Simulation summary

With HSE06+D3, we obtain for trigonal HfSnS₄ (hafnium tin sulfide) [P3m1] (uniaxial [11̄00] strain of +3%) a calculated bandgap energy of 1.99 eV.

Calculations on rock-salt ZrN [Fm3̄m] (uniaxial [001] strain of -1.2%) with LDA yield a density of electronic states g(E) within roughly 0.2 eV on either side of the Fermi level of 0.311 states/eV per atom, a mean magnitude of the group velocity on the Fermi surface of 10.67 10⁵ m/s, an elastic strain energy of 3.283 meV/atom and a uniaxial stress (+ tensile, − compressive) of -7.706 GPa.

Calculations on tetragonal TaIr₂Cu intermetallic [I4/mmm] (-1.6% equibiaxial strain in (001)) with r²SCAN+SOC yield an atomic volume of 14.3 Å³/atom.

Calculations on Hf3Ir6Zn2Ga [Immm] with MACE-MPA-0 (machine-learned potential) yield a formation energy from the elements of -0.76 eV per atom.

With PET-MAD-S 1.6 (machine-learned potential), we obtain for LiCuZn2 [P63/mmc] a C44 of 18.97 GPa, an isotropic Poisson ratio (VRH) of 0.361, a longitudinal acoustic velocity (polycrystalline average) of 3.887 km s⁻¹, a speed of sound (shear waves, polycrystal) of 1.810 km s⁻¹ and a Debye characteristic temperature from elastic data of 249.3 K.

Calculations on Ag2Cd2I3Cl3 [Cm] with PBEsol+D3(BJ) yield an excess enthalpy over a mechanical mixture of C2/m AgCdCl₃ and C2/m AgCdI₃ of 27.08 meV/atom.

With N12-SX, we obtain for CdMn2TiO6 [R3] (on the lattice of CdMn2SnO6) a largest local magnetic moment (spin contribution) of 4.483 μ_B.

Calculations on AgBiO2 [P21/m] with SevenNet-l3i5 (machine-learned potential) yield an atomic volume of 19.1 Å³/atom.

With LDA, we obtain for tetragonal Ag₂CdGeS₄ [I4̄] (remark: without LO-TO splitting) a maximum zone-center phonon frequency (no LO-TO splitting) of 361 cm-1.

Calculations on rhombohedral ordered SnS₀.₂Se₀.₆Te₀.₂ [R3m] (uniaxial [0001] strain of +0.75%) with HSE06 yield a calculated bandgap energy of 0.34 eV.

Calculations on orthorhombic Ru₃CN₂ [Amm2] (lattice parameters set to Ta₃CN₂ values) with PBEsol (remark: without LO-TO splitting) yield a maximum zone-center phonon frequency (no LO-TO splitting) of 657 cm-1.

With BEEF-vdW, we obtain for rhombohedral ordered Ga₀.₄Sc₀.₄Al₀.₂N [R3m] a harmonic average of the effective mass of holes over crystal directions of 0.665 m_e.

Calculations on CaZrCu2 [P4/mmm] with AM05 yield a formation energy from the elements of -0.05 eV per atom.

Calculations on hexagonal ordered ScTe₀.₅S₀.₅ [P6₃/mmc] ((0001) biaxial strain, ε∥ = -3.6%, ε⊥ = 0) with r2SCAN yield a calculated bandgap energy of 0.00 eV.

Calculations on trigonal CsLiCdS₂ (cesium lithium cadmium sulfide) [P3m1] with PBEsol yield a harmonic average of the effective mass of holes over crystal directions of 0.669 m_e, a Hill shear modulus of 19.47 GPa, a VRH Young's modulus of 49.38 GPa, a C11 of 59.69 GPa and a C12 of 23.03 GPa.

With r2SCAN, we obtain for orthorhombic ZrSn₂ intermetallic [Cmcm] (remark: without LO-TO splitting) a maximum zone-center phonon frequency (no LO-TO splitting) of 195 cm-1.

With r2SCAN, we obtain for monoclinic Cd₃Zn₃S₂Se₄ [Cm] a lowest optical phonon frequency at Γ (imaginary shown as negative) of 40.38 cm-1, a mean high-frequency relative permittivity of 6.049 and a direction-averaged n(0) of 2.459.

Calculations on orthorhombic Cd₃STe₂ [Imm2] with HSE06 yield a lowest optical phonon frequency at Γ (imaginary shown as negative) of 39.21 cm-1.

Calculations on tetragonal ordered Al₂Sb₀.₅P₀.₅Bi [I4̄] with HSE06 yield a formation energy from the elements of -0.23 eV per atom.

Calculations on trigonal CaSnSeO₆ [P312] with PBEsol+D3(BJ) yield a formation energy from the elements of -1.56 eV per atom.

Calculations on tetragonal Rh₃Pt₃Au₂Zn₄ intermetallic [I4/mmm] with r2SCAN yield an atomic volume of 14.5 Å³/atom.

With PBEsol+DMFT, we obtain for hexagonal MoP ((112̄0) biaxial strain, ε∥ = +3%, ε⊥ = 0) a highest long-lived on-site d-electron moment in the paramagnetic (PM) phase of 0.087 μ_B, a largest equal-time local magnetic moment of any d shell of 1.736 μ_B and a quasiparticle mass enhancement factor m*/mb of 1.101.

Calculations on TaP [I41md] with SG4 yield an atomic volume of 15.4 Å³/atom.

Calculations on monoclinic ordered ZnS₀.₅Se₀.₂₅Te₀.₂₅ [Pm] (uniaxial [100] strain of -1.6%) with PBEsol yield an atomic volume of 21.8 Å³/atom.